[r2SCAN] MnCoPtAl [F-43m], (110) face, 6.3 Å film: total magnetic moment per atom = 1.4 Bohr magnetons per atom
[r2SCAN] CuZnOS [P3m1], (11-20) face, 5.0 Å film: electronic density of states near the Fermi level (within about 0.2 eV) = 0.756 states/eV per atom